B1 Be2 H1 O3 (No. 167) | DFT-HSE06 | volume per atom: 9.5 A^3/atom
Au1 K1 P1 Se3 (No. 12) | DFT-HSE06 | shortest bond length from Se to its first coordination sphere: 2.133 Å | longest Se–X distance (X = first-shell neighbor): 2.418 Å
Al2 C1 Cd1 (No. 194), with the lattice vectors of GaAl2C | DFT-r2SCAN | mean density of states in a window of roughly ±0.2 eV centred on EF: 0.299 states/eV per atom
Ag1 Cu1 (No. 123), uniaxial strain ∥ [100]: -2% | DFT-r2SCAN (remark: doubtful) | mean Fermi speed: 12.20 10⁵ m/s